First-principles data

Formula	Space group	Theory	Remark	Result
Li2InGaSe4	I-4	PBEsol	-	elastic constant C13 31.64 GPa; elastic constant C33 50.72 GPa; elastic constant C44 22.69 GPa; Poisson's ratio (Hill average) 0.316; longitudinal speed of sound in a polycrystal 3.570 km/s; transverse speed of sound in a polycrystal 1.852 km/s
HfZrPdZn	P4mm	PBEsol	-	elastic constant C13 116.8 GPa; elastic constant C33 161.2 GPa; elastic constant C44 49.55 GPa; Drude plasma energy (mean over directions) 3.996 eV; Drude plasma energy (in the basal plane) 3.962 eV; Drude plasma energy (along c) 4.063 eV
Mn3Fe2	P4/mmm	PBEsol	-	elastic constant C13 216.4 GPa; elastic constant C33 294.9 GPa; elastic constant C44 167.3 GPa; largest spin moment on one atom 1.747 μB; Poisson's ratio (Hill average) 0.319; longitudinal speed of sound in a polycrystal 6.588 km/s
Cd2ZnSe2Te	I-4m2	PBEsol	-	elastic constant C13 44.33 GPa; elastic constant C33 65.15 GPa; elastic constant C44 22.24 GPa; Poisson's ratio (Hill average) 0.350; longitudinal speed of sound in a polycrystal 3.605 km/s; transverse speed of sound in a polycrystal 1.732 km/s
InGaAl2Sb4	P-42m	LDA	-	elastic constant C13 40.41 GPa; elastic constant C33 78.88 GPa; elastic constant C44 36.74 GPa; Poisson's ratio (Hill average) 0.273; Vickers hardness (empirical estimate) 4.328 GPa; longitudinal speed of sound in a polycrystal 4.268 km/s
ordered ZnS0.25Te0.75	P3m1	PBEsol	-	elastic constant C13 31.40 GPa; elastic constant C33 108.1 GPa; elastic constant C44 20.46 GPa; Poisson's ratio (Hill average) 0.304; longitudinal speed of sound in a polycrystal 3.984 km/s; transverse speed of sound in a polycrystal 2.115 km/s
LiHf2Ti	P4/mmm	PBEsol	-	elastic constant C13 43.26 GPa; elastic constant C33 56.53 GPa; elastic constant C44 43.67 GPa; Poisson's ratio (Hill average) 0.238; longitudinal speed of sound in a polycrystal 3.462 km/s; transverse speed of sound in a polycrystal 2.031 km/s
SrAuAg	P-6m2	optB88-vdW	-	elastic constant C13 28.61 GPa; elastic constant C33 49.38 GPa; elastic constant C44 19.73 GPa; Poisson's ratio (Hill average) 0.340; longitudinal speed of sound in a polycrystal 2.956 km/s; transverse speed of sound in a polycrystal 1.455 km/s
YMnPb	P6_3/mmc	PBEsol	-	elastic constant C13 35.17 GPa; elastic constant C33 81.07 GPa; elastic constant C44 49.09 GPa; largest spin moment on one atom 3.446 μB; Poisson's ratio (Hill average) 0.251; longitudinal speed of sound in a polycrystal 3.684 km/s
BeCdSn2P4	I-4	PBEsol	-	elastic constant C13 53.99 GPa; elastic constant C33 110.0 GPa; elastic constant C44 50.33 GPa; Poisson's ratio (Hill average) 0.271; longitudinal speed of sound in a polycrystal 5.214 km/s; transverse speed of sound in a polycrystal 2.924 km/s
LiIrO2	R-3m	PBEsol	-	elastic constant C13 60.64 GPa; elastic constant C33 148.5 GPa; elastic constant C44 13.00 GPa; Poisson's ratio (Hill average) 0.378
KLiSe	P-6m2	WC	-	elastic constant C13 7.49 GPa; elastic constant C33 38.62 GPa; elastic constant C44 11.35 GPa; Poisson's ratio (Hill average) 0.232; longitudinal speed of sound in a polycrystal 4.066 km/s; transverse speed of sound in a polycrystal 2.403 km/s
MgSc2Se4	I-42m	LDA	-	elastic constant C13 22.58 GPa; elastic constant C33 33.96 GPa; elastic constant C44 11.42 GPa; Poisson's ratio (Hill average) 0.368
Ga6Si5	R-3c	HSE06	-	elastic constant C13 40.80 GPa; elastic constant C33 170.2 GPa; elastic constant C44 58.21 GPa; Poisson's ratio (Hill average) 0.206; longitudinal speed of sound in a polycrystal 5.947 km/s; transverse speed of sound in a polycrystal 3.619 km/s
MnNi2CuN	P4/mmm	PBEsol	not the ground state	elastic constant C13 93.51 GPa; elastic constant C33 216.5 GPa; elastic constant C44 50.63 GPa; largest spin moment on one atom 2.549 μB; Poisson's ratio (Hill average) 0.330; longitudinal speed of sound in a polycrystal 5.681 km/s
PtPd2Li	P4/mmm	HSEsol	-	elastic constant C13 155.7 GPa; elastic constant C33 225.8 GPa; elastic constant C44 93.50 GPa; Poisson's ratio (Hill average) 0.343; longitudinal speed of sound in a polycrystal 4.399 km/s; transverse speed of sound in a polycrystal 2.148 km/s
K2TeBr4I2	I4/m	PBEsol	-	elastic constant C13 9.95 GPa; elastic constant C33 23.94 GPa; elastic constant C44 6.36 GPa; Poisson's ratio (Hill average) 0.298; longitudinal speed of sound in a polycrystal 2.137 km/s; transverse speed of sound in a polycrystal 1.147 km/s
Ca2GdO3	P-3m1	PBEsol	not the ground state	elastic constant C13 78.85 GPa; elastic constant C33 229.4 GPa; elastic constant C44 92.40 GPa; largest spin moment on one atom 6.745 μB; Poisson's ratio (Hill average) 0.228; longitudinal speed of sound in a polycrystal 6.431 km/s
MgCd4S2Se3	R3m	HSE06	-	elastic constant C13 36.05 GPa; elastic constant C33 88.51 GPa; elastic constant C44 15.12 GPa; Poisson's ratio (Hill average) 0.351; longitudinal speed of sound in a polycrystal 4.007 km/s; transverse speed of sound in a polycrystal 1.921 km/s
CaLi2S2	P-3m1	rev-vdW-DF2	-	elastic constant C13 27.11 GPa; elastic constant C33 97.03 GPa; elastic constant C44 39.65 GPa; Poisson's ratio (Hill average) 0.202; longitudinal speed of sound in a polycrystal 6.795 km/s; transverse speed of sound in a polycrystal 4.153 km/s
Hg2SiS4	I-42m	PBEsol	-	elastic constant C13 32.19 GPa; elastic constant C33 50.94 GPa; elastic constant C44 23.68 GPa; Poisson's ratio (Hill average) 0.316; longitudinal speed of sound in a polycrystal 3.161 km/s; transverse speed of sound in a polycrystal 1.640 km/s
AlNbPt2	P4/mmm	HSE06	-	elastic constant C13 200.8 GPa; elastic constant C33 307.4 GPa; elastic constant C44 134.6 GPa; Poisson's ratio (Hill average) 0.330; longitudinal speed of sound in a polycrystal 4.991 km/s; transverse speed of sound in a polycrystal 2.514 km/s
Rh2PtIn	P4/mmm	PBEsol	-	elastic constant C13 199.8 GPa; elastic constant C33 278.4 GPa; elastic constant C44 127.7 GPa; Drude plasma energy (mean over directions) 5.585 eV; Drude plasma energy (in the basal plane) 5.439 eV; Drude plasma energy (along c) 5.865 eV
CuCd2GaTe4	I-4	HSE12s	-	elastic constant C13 36.10 GPa; elastic constant C33 59.71 GPa; elastic constant C44 26.64 GPa; Poisson's ratio (Hill average) 0.307; longitudinal speed of sound in a polycrystal 3.514 km/s; transverse speed of sound in a polycrystal 1.854 km/s
TiVS2Te2	P-6m2	rVV10	-	elastic constant C13 19.62 GPa; elastic constant C33 48.80 GPa; elastic constant C44 6.19 GPa; largest spin moment on one atom 0.913 μB; Poisson's ratio (Hill average) 0.352
K3Ag3P2	R-3m	PBEsol	-	elastic constant C13 20.18 GPa; elastic constant C33 55.94 GPa; elastic constant C44 12.81 GPa; Poisson's ratio (Hill average) 0.313; longitudinal speed of sound in a polycrystal 3.340 km/s; transverse speed of sound in a polycrystal 1.742 km/s
TaMoCN	R3m	PBEsol	-	elastic constant C13 203.9 GPa; elastic constant C33 404.2 GPa; elastic constant C44 25.58 GPa; Drude plasma energy (mean over directions) 5.660 eV; Drude plasma energy (in the basal plane) 6.675 eV; Drude plasma energy (along c) 2.644 eV
NaAgAl2S4	I-4	PBEsol	-	elastic constant C13 50.45 GPa; elastic constant C33 56.83 GPa; elastic constant C44 23.25 GPa; Poisson's ratio (Hill average) 0.369; longitudinal speed of sound in a polycrystal 5.097 km/s; transverse speed of sound in a polycrystal 2.324 km/s
Y2In2GaN5	R-3m	PBEsol	-	elastic constant C13 97.12 GPa; elastic constant C33 323.1 GPa; elastic constant C44 71.16 GPa; Poisson's ratio (Hill average) 0.325; longitudinal speed of sound in a polycrystal 6.142 km/s; transverse speed of sound in a polycrystal 3.129 km/s
Al4PAs2Sb	P-42m	LDA	-	elastic constant C13 55.35 GPa; elastic constant C33 109.0 GPa; elastic constant C44 50.57 GPa; Poisson's ratio (Hill average) 0.273; Vickers hardness (empirical estimate) 5.901 GPa; longitudinal speed of sound in a polycrystal 5.835 km/s
ScRhPt2	P4/mmm	HISS	-	elastic constant C13 164.8 GPa; elastic constant C33 348.5 GPa; elastic constant C44 144.9 GPa; Poisson's ratio (Hill average) 0.274; longitudinal speed of sound in a polycrystal 5.137 km/s; transverse speed of sound in a polycrystal 2.868 km/s
WCo	P4/mmm	PBEsol	-	elastic constant C13 205.0 GPa; elastic constant C33 480.6 GPa; elastic constant C44 180.9 GPa; Poisson's ratio (Hill average) 0.308; longitudinal speed of sound in a polycrystal 5.559 km/s; transverse speed of sound in a polycrystal 2.925 km/s